DFT results

| Crystal | Space group | Theory | Remark | Result |
|---|---|---|---|---|
| triclinic Fe7Co4Ga | P-1, no. 2 | r²SCAN | - | energy of formation -0.1 eV/atom |
| orthorhombic Ca3Al2Sb4 | Pnnm, no. 58 | r²SCAN | - | volume 29 Å³/atom |
| hexagonal Hf5Sn3 | P6_3/mcm, no. 193 | r2SCAN+rVV10 | - | net moment 0.0 μB/atom |
| hexagonal ScFe6Ge6 | P6/mmm, no. 191 | r²SCAN | - | energy of formation -0.2 eV/atom |
| rhombohedral TlErS2 | R-3m, no. 166 | DD-RSH-CAM | 4f levels left out | computed excess of the least direct gap over the band gap by DD-RSH-CAM 1.30 eV |
| rhombohedral Fe3Ni2(0001) | R-3m, no. 166 | r²SCAN | - | work function 3.7 eV |
| tetragonal KNaO | P4/nmm, no. 129 | r²SCAN | - | energy of formation -1.3 eV/atom |
| orthorhombic Nd2SiP | Cmcm, no. 63 | r2SCAN+rVV10 | - | bulk modulus 81 GPa |
| rhombohedral Lu3Ir7B2 | R-3m, no. 166 | r²SCAN | - | volume 15 Å³/atom |
| hexagonal Sc2SbTe | P6_3/mmc, no. 194 | Meep, on r2SCAN+rVV10 | - | wire-grid extinction ratio at 365 nm 24.7 dB; wire-grid transmittance at 365 nm 66 % |
| monoclinic silicon monoselenide | C2/m, no. 12 | HSE06 | - | computed least direct gap 0.67 eV |
| orthorhombic ZrSe5 | Cmcm, no. 63 | r2SCAN+D4 | - | bulk modulus 28 GPa |
| cubic Ca3CdO4 | Pm-3m, no. 221 | r²SCAN | - | bulk modulus 123 GPa |
| orthorhombic VMn2B4 | Immm, no. 71 | r²SCAN | - | volume 8 Å³/atom |
| monoclinic Ni2Sb3Te | Pm, no. 6 | r2SCAN+rVV10 | - | density 7.91 g/cm³; energy above competing phases 11 meV/atom; cohesive energy 3.64 eV/atom; states at Fermi level 0.42 per eV per atom |
| In2AlAs3 | Imm2 | r2SCAN+rVV10 | - | volume 26 Å³/atom |